Calculated properties

## Al3 Cu3 Ru1 (space group R3m), under uniaxial strain of +1% in the [11-20] direction
HSE06 hybrid DFT results
calculated E_gap: 0.0 eV